* monoclinic CdHg2Zn3Se6 (cadmium mercury zinc selenide) (space group Cm), (010) surface plane, 19.0 Å thick film: PBE+D3(BJ)+U (remark: doubtful: it includes the strain energy of another functional's geometry) γ_surf 0.4 J/m²
* hexagonal InAlO3 (indium aluminum oxide) (space group P63/mmc), (10-10) surface plane, 8.5 Å thick film: PBE+D3 (remark: doubtful: it includes the strain energy of another functional's geometry) γ_surf 1.2 J/m²
* titanium(IV) oxide(B) (space group C2/m), (100) surface plane, 17.5 Å thick film: SCAN (remark: doubtful: it includes the strain energy of another functional's geometry) γ_surf 1.0 J/m²; vs experiment: TiO2 (rutile, P42/mnm): mean surface energy = 2.2 J/m² (calorimetry)
* (010)-oriented monoclinic Ge2STe surface (space group Cm), 6.0 Å thick film: optB88-vdW (remark: doubtful: it includes the strain energy of another functional's geometry) γ_surf 0.5 J/m²